{"formula": "hexavanadium tridecaoxide (V6O13)", "sg": "C2/m, No. 12", "xc": "PBEsol", "c33 [GPa]": 277, "c44 [GPa]": 63.8, "c66 [GPa]": 55.7}
{"formula": "δ-dinickel silicide", "xc": "revPBE", "c33 [GPa]": 310, "c44 [GPa]": 50.5, "c66 [GPa]": 64.7}
{"formula": "dipotassium magnesium dicarbonate (K2Mg(CO3)2)", "sg": "R-3m, No. 166", "xc": "revTPSS", "c33 [GPa]": 49.3, "c44 [GPa]": 10.8, "c66 [GPa]": 55.2}
{"formula": "gadolinium gallium garnet (GGG)", "observed": "C44 = 90.4 GPa (garnet, single crystal, 293 K)", "xc": "r²SCANh", "c33 [GPa]": 294, "c44 [GPa]": 92.0, "c66 [GPa]": 92.0}